Computed values

[HSE06 ΔSCF] Al2O3/In-terminated InAs(001), mean line of the regular In atoms inside the InAs in a stack (remark: one small model of the interface): difference of the In 3d binding energy from that of gaseous InCl3 (the solid's counted from the valence band maximum of InAs, and the gas's from the vacuum level) = -9.49 eV
[transition-state theory on r2SCAN+rVV10] a-Si3N4 surface model with 4.3 NH2 sites and 4.3 NH sites per nm², etch step (*N)3Si(NH2) + HF(g) + NH3(g) → (*N)3SiF + NH3(g) + NH3(g) (HF replacing NH2, with NH3 as the proton's relay), four-coordinate Si site, Si-N = 1.72/1.75/1.77/1.77 Å in the initial state, 1.72 Å bond dissociates, 1.16 nm² periodic cell (remark: this method missed its lab check on barriers; a lower adsorbed state, with the proton already passed, may exist; a proton is already shared or passed in the adsorbed state; its edge-sharing tetrahedra may be unusually reactive; one patch of a glass that a learned potential made; one site of one small amorphous model; the surface is metastable, as it has a lower form): log10 of the rate constant of crossing the barrier in s⁻¹ (from the adsorbed state, 25 °C) = -8.1, log10 of the rate constant of crossing the barrier in s⁻¹ (from the adsorbed state, 250 °C) = 0.6, log10 of the rate constant of crossing the barrier in s⁻¹ (from the adsorbed state, 600 °C) = 5.3
[a mean-field microkinetic model on rev-vdW-DF2 (worse than guessing on published processes)] Mo deposition on an Mo(110) substrate by thermal ALD with sequential exposures to Mo(C6H6)(CO)3 and then N2H4, doses: 10 Pa for 2 s then 100 Pa for 10 s, with 5 s purges (remark: this model missed its lab check; the model has no sink for the precursor's carbon, so any that stays limits growth; saturation is unsure, as dense layers rebuild the surface; no growth of Mo, with solid C favoured; that may be false, as this functional puts deposition too far uphill; not yet steady): net Mo growth per cycle (200 °C) = 0.011 atoms/nm²
[HSE06] Si dangling bond (backed by three O) with added H near the interface of nitrided SiO2 on Si(110), 6.1 Å deep in a-SiO2, measured from interface 1 (remark: one site in one model; a lower structure may be missing; this method missed its lab check): binding energy (positive if bound) relative to a free H atom (charge 0 before and after) = 4.21 eV, binding energy (positive if bound) relative to a free H atom (Fermi level at the VBM of Si) = 3.85 eV, binding energy (positive if bound) relative to a free H atom (Fermi level at mid-gap of Si) = 4.21 eV, binding energy (positive if bound) relative to a free H atom (Fermi level at the CBM of Si) = 4.21 eV
[r2SCAN+SOC] Al4NiY in Cmcm, no. 63, r2SCAN-optimized geometry with lattice parameters a < c < b: ballistic conductance per area (across the (111) plane) = 0.522 ×10¹⁵ S/m²
[transition-state theory on r2SCAN+rVV10 (no better than guessing on published processes)] clean Mo(110) vs. a-Si3N4 bearing 4.3 NH2/nm² and 4.3 NH/nm², initial uptake of MoCl5 after the inhibitor (dimethylamino)trimethylsilane (100 Pa; a full layer wherever it stays), gas-phase precursor at a pressure of 10 Pa (remark: this method missed its lab check on sticking probabilities; first steps on ideal surfaces, not a film's selectivity; one patch of a glass that a learned potential made; the slab has a lower form; this approach missed its lab check on selectivity; uptake on Mo(110) may be too high; uptake on Si3N4 may be too high): log10 of the uptake rate on Mo(110) over that on Si3N4 (250 °C) = 0.0, log10 of the uptake rate on Mo(110) over that on Si3N4 (400 °C) = 0.1, log10 of the uptake rate on Mo(110) over that on Si3N4 (550 °C) = 0.5
[RPBE on rescaled r2SCAN geometries] Ir in Fm-3m, no. 225, self-supporting film (orientation (100), thickness 1.73 nm), d = 9 ML, current parallel to [011], T = 300 K (remark: not checked against measurements): ballistic conductance per width = 35.3 G₀/nm, ballistic conductance per cross-sectional area = 1.57 ×10¹⁵ S/m², ratio to the bulk's ballistic conductance per area = 0.785, ratio to the bulk's conductivity (at the same constant relaxation time) = 0.655
[r2SCAN+rVV10] polar Pca2₁ ZrO2 containing Ba on 3.12% of cation sites together with compensating O-site vacancies on 1.56% of O sites, single-domain (001) epitaxial film at +1% in-plane biaxial strain, single Zr31BaO63 SQS, 1 ∥ long axis, 3 ∥ polarization defined relative to the fluorite phase (remark: not checked against measurements): piezoelectric constant d33,f of a clamped film (along its normal) = -5.60 pm/V